Compound; Case; Functional; γ_surf [J/m²]
(001) perovskite calcium ruthenium trioxide surface; slab thickness = 10.6 Å; r2SCAN; 1.43